## R3m MoS2(0001) on Fdd2 PdF4(110), fit 2
r2SCAN+rVV10 with HSE06 band edges results
valence offset (film less substrate): 1.70 eV
conduction offset (film less substrate): 0.154 eV

## orthorhombic perovskite BaTiO₃(100) on SnF₄(001)
r2SCAN+rVV10 results
work of separation: 0.581 J/m²
shortest distance across: 2.18 Å
interface dipole: -0.780 eV

## InAs/InAlAs (In fraction 0.8125) heterojunction (substrate: InP(001))
HSE06 with spin–orbit coupling results
electron barrier from the first layer into the second: 0.272 eV
hole barrier from the first layer into the second: 0.161 eV
calculated first layer's gap: 0.319 eV
calculated second layer's gap: 0.751 eV

## MoSi₂N₄/PbFI van der Waals heterostructure
r2SCAN+rVV10 results
binding energy: 14.1 meV/Å²
spacing: 3.56 Å
interface dipole: -0.0102 eV

## film of cubic ZrO₂(110) on YCrO₃(100)
r2SCAN+rVV10 with HSE06 band edges results
valence offset (film less substrate): -0.809 eV
conduction offset (film less substrate): -0.246 eV

## P-31m BaSb2O6(10-12) on C2/c Y2MoO6(100)
r2SCAN+rVV10 with HSE06 band edges results
valence offset (film less substrate): -0.984 eV
conduction offset (film less substrate): 0.550 eV

## film of CsAu(110) on InAs(110)
r2SCAN+rVV10 with HSE06 band edges results
valence offset (film less substrate): -0.363 eV
conduction offset (film less substrate): 0.416 eV

## Ni(111) on rhombohedral Al₂O₃(0001)
r2SCAN+rVV10 results
remark: this method failed a lab check: work of separation
work of separation: 1.21 J/m²

## P63/mmc Mg(10-11) on I-43m Pd16S7(110)
r2SCAN+rVV10 results
work of separation: 2.92 J/m²
shortest distance across: 2.45 Å
contact potential: -1.17 eV

## PtTeS/WS₂ van der Waals heterostructure
HSE06 with r2SCAN's spin-orbit shift results
calculated lower sheet's gap: 2.04 eV
calculated upper sheet's gap: 1.23 eV

## MoN(101̄0) on ZnGa₂Te₄(100)
r2SCAN+rVV10 results
shortest distance across: 1.94 Å
interface dipole: -1.25 eV

## Bi(011̄2) on Hf(0001)
r2SCAN+rVV10 results
work of separation: 2.48 J/m²
shortest distance across: 3.03 Å
contact potential: -0.519 eV